Simulation summary

With HSE06 (relaxed in HSE06), we obtain for O interstitial defect in amorphous In2O3 (at the position where it settles into a peroxide moiety at charge 0, one O threefold coordinated by In at 2.21, 2.45 and 2.57 Å, the other twofold at 2.18 and 2.23 Å) (remark: a learned potential made the glass; not checked against measurements, and a related check on crystals missed; one site in one model; the glass itself moved as HSE06 relaxed it) a transition level above valence band (0/-2) of 1.63 eV.
With DFT-HSE06, we obtain for H_{S} in CdI2-type hafnium disulfide (remark: a less sure level; may be too deep; this method missed its lab check) a transition level above valence band (+1/0) of 1.72 eV and a transition level below conduction band (+1/0) of 0.11 eV.